First-principles data

rVV10 predicts that Ge substituting for Nb in 2H-NbS2 in P63/mmc (1 in 8) has a density of states within about 0.4 eV of the Fermi level of 0.662 states/eV per atom.

HSE06 predicts that the (001) surface plane of CaGeO$_{3}$ perovskite in Pnma (film thickness 10.5 Å) has an ionization potential of 7.23 eV.

WC predicts that a P-on-S substitution (P$_{S}$) (site 2 of 3) in ordered CdS$_{0.6}$Te$_{0.4}$ in Cm (substituted fraction x = 1/9) (remark: doubtful) has a net spin moment of the cell of 0.168 μB and a largest spin moment on one atom of 0.022 μB.

r²SCAN+rVV10 gives P substituting for Se in a sheet of Mo2S2SeTe (1 in 6) (remark: doubtful) an ionization potential of 5.23 eV.

LDA predicts that the (100) surface plane of AsBa$_{4}$Br$_{5}$ in Immm (film thickness 9.7 Å) has an electron affinity of 1.81 eV.

vdW-DF-cx gives a Sb-on-Si substitution (Sb$_{Si}$) in Ag$_{4}$O$_{4}$Si in P4$_{2}$/n (substituted fraction x = 1/4) (remark: doubtful: it includes the strain energy of another functional's geometry) a substitution energy of 5.58 eV.

r2SCAN predicts that the (10$\bar{1}$0) surface plane of Ga$_{2}$InRhSc$_{4}$ in R$\bar{3}$m (film thickness 5.5 Å) has a work function of 3.52 eV.

PBEsol gives a neutral Pd vacancy in Ba2Pd6SnP in R-3m (30-atom cell, from the pure elements) a defect formation energy of 1.14 eV.